DFT results

Formula, Space group, Functional, Volume [Å³/atom]
Mg2Ni3Si, "R-3m, No. 166", r²SCAN, 12.9